Calculated properties

r2SCAN meta-GGA gives ZnPbSn2P3Sb (space group P1, triclinic) (biaxial ε∥ = -0.5%, (100) plane) a frequency of the lowest Γ-point optical mode (negative values denote imaginary frequencies) of 55.00 cm⁻¹.
GGA-PBEsol predicts that Cs2PoI6 (space group I4/m, tetragonal) ((001)-plane biaxial strain: +4.5%, cell clamped out of plane) (remark: without LO-TO splitting) has a maximum zone-center phonon frequency (no LO-TO splitting) of 137 cm⁻¹.
HSE06 hybrid DFT gives La3AlC (space group Pm-3m, cubic) (remark: without LO-TO splitting) a maximum zone-center phonon frequency (no LO-TO splitting) of 143 cm⁻¹.
MS2 predicts that C11b Cr2Al (space group I4/mmm, tetragonal) has a calculated energy gap of 0.00 eV.
HSE06 hybrid DFT predicts that SrLaInSn (space group F-43m, cubic) has an E_f of -0.58 eV per atom.
HSE06 hybrid DFT predicts that Cs2SnHgBr6 (space group R-3, rhombohedral) (biaxial ε∥ = +2.4%, (0001) plane) has an a-axis length of 8.310 Å, a unit-cell parameter c of 19.16 Å, a ρ of 4.627 g/cm3, a mean nearest-neighbour distance of 3.060 Å, a shortest bond length from Cs to its first coordination sphere of 3.864 Å and a longest Cs–neighbour distance in the first coordination sphere of 4.448 Å.
SevenNet-0 (machine-learned potential) gives Pb5Se4Te (space group R-3m) (-2% biaxial strain in the (0001) plane) a volume per atom of 30.6 Å³ per atom.
GGA-PBEsol gives Pd2RhAl (space group P4/mmm, tetragonal) a compression modulus of 208 GPa.
vdW-DF2 predicts that RhPSe (space group P213, cubic) has an E_f of -0.54 eV per atom.
SevenNet-l3i5 (machine-learned potential) predicts that Ti8ZnPt3 (space group C2/m) has a compression modulus of 154 GPa.
HSE06 hybrid DFT predicts that Y3ScO (space group Pm-3m, cubic) has a volume per atom of 23.3 Å³ per atom.
optPBE-vdW gives ZnMnO3 (space group R-3) a volume per atom of 10.1 Å³ per atom.
GGA-PBEsol gives CuZnHgBSe4 (space group I-4) (on the lattice of CuZnHgBS4) a frequency of the lowest Γ-point optical mode (negative values denote imaginary frequencies) of -31.04 cm⁻¹.
TM gives CsAg2YCl6 (space group R-3) a conduction-band effective mass of 0.47 mₑ.
EAM (force field) gives hcp metallic silver (space group P63/mmc, hexagonal) (biaxial ε∥ = -1%, (11-20) plane) a strain energy of 1.662 meV atom⁻¹ and a mean in-plane stress σ∥ (positive = tensile) of -1.543 GPa.
PET-OMAD-S (machine-learned potential) gives YCu4In (space group F-43m) (remark: without LO-TO splitting) a maximum zone-center phonon frequency (no LO-TO splitting) of 258 cm⁻¹.
r²SCAN+SOC gives Nb2GaAl3 (space group R-3m) (at 6 GPa) a volume per atom of 15.0 Å³ per atom.
GGA-PBEsol gives TaNbRu4Pt2 (space group I4/mmm) a volume per atom of 14.5 Å³ per atom.
rigid-ion Morse (force field) gives Sr2Si3GeO10 (space group P-1, triclinic) (remark: without LO-TO splitting) a maximum zone-center phonon frequency (no LO-TO splitting) of 909 cm⁻¹.
GGA-PBEsol gives CaNiCuSi2 (space group I-4m2, tetragonal) a frequency of the lowest Γ-point optical mode (negative values denote imaginary frequencies) of 115.5 cm⁻¹, a ρab (phonon-limited, 300 K) of 14.21 μΩ·cm, a phonon-limited electrical resistivity ρc at 300 K of 10.60 μΩ·cm, an electron-phonon coupling parameter of 0.338 and an electron mean free path λ (300 K) of 8.494 nm.
r2SCAN meta-GGA predicts that Bi2Se5 (space group Fdd2, orthorhombic) has a volume per atom of 36.4 Å³ per atom.
rVV10 predicts that In3GaSe2S2 (space group R3m, rhombohedral) (biaxial ε∥ = -1%, (0001) plane) (remark: without LO-TO splitting) has a maximum zone-center phonon frequency (no LO-TO splitting) of 276 cm⁻¹.
HSE06+D3(BJ) gives C2H3CuClN (space group P21/m, monoclinic) (at the lattice parameters of C2H3AuClN) a calculated energy gap of 4.70 eV.
HSE06+D3(BJ) gives bromine(V) fluoride (BrF5) (space group Cmc21, orthorhombic) (at p = 3 GPa) a calculated direct band gap of 5.626 eV.